## Co2Hf2Sc3 [C2/m, #12]
r2SCAN meta-GGA results
bulk modulus B_0: 87 GPa

## C6H8N4O2 [P21/c]
r²SCAN+rVV10 results
bulk modulus B_0: 29 GPa

## rock-salt caesium fluoride [Fm-3m, #225]
r2SCAN meta-GGA results
bulk modulus B_0: 26 GPa
expt.: bulk modulus = 23.5 GPa (rock-salt)

## CoO6OsPb [P312, #149]
r²SCAN+U results
bulk modulus B_0: 100 GPa

## NiAs-type nickel sulphide
r2SCAN meta-GGA results
bulk modulus B_0: 113 GPa
expt.: bulk modulus = 156 GPa (NiAs type, diamond-anvil powder XRD)

## As2S3Sc6Sn [C2/m, #12]
r2SCAN meta-GGA results
bulk modulus B_0: 88 GPa

## RhAs2 [Pnnm]
r2SCAN meta-GGA results
bulk modulus B_0: 144 GPa

## NbTaVW [F-43m, #216]
r2SCAN meta-GGA results
bulk modulus B_0: 193 GPa

## As2La4PSb [P2/m, #10]
r²SCAN+rVV10 results
bulk modulus B_0: 69 GPa

## MgNi6Sn6 [P6/mmm, #191]
r2SCAN meta-GGA results
bulk modulus B_0: 123 GPa

## B5NdNiO10 [P2_1/c, #14]
r²SCAN+U results
bulk modulus B_0: 167 GPa

## Ti4BN2 [Cmcm]
r2SCAN meta-GGA results
bulk modulus B_0: 232 GPa

## Hf3MnCo2 [P4/mmm]
r2SCAN meta-GGA results
bulk modulus B_0: 158 GPa

## Heusler Cu2InMn
r2SCAN meta-GGA results
bulk modulus B_0: 111 GPa

## HfRhRuSc [P4mm, #99]
r2SCAN meta-GGA results
bulk modulus B_0: 173 GPa

## Sc6C3S2 [C2/m]
r2SCAN meta-GGA results
bulk modulus B_0: 110 GPa

## LaPd4Zn [Cmmm]
r2SCAN meta-GGA results
bulk modulus B_0: 130 GPa

## C8H8Cl2CoN2S2 [C2/c, #15]
r²SCAN+rVV10 results
bulk modulus B_0: 19 GPa

## La6FeAs2 [P-62m]
r²SCAN+rVV10 results
bulk modulus B_0: 49 GPa

## Cl6CrKV [P-31c, #163]
r²SCAN+U+rVV10 results
bulk modulus B_0: 24 GPa

## Hf3NiPt2Zn3 [P-62m]
r2SCAN meta-GGA results
bulk modulus B_0: 163 GPa

## gold(III) phosphate [C2/c, #15]
r2SCAN meta-GGA results
bulk modulus B_0: 33 GPa

## CrFe4Pt [F-43m, #216]
r2SCAN meta-GGA results
bulk modulus B_0: 163 GPa

## AlZn3 [C2/m, #12]
r2SCAN meta-GGA results
bulk modulus B_0: 85 GPa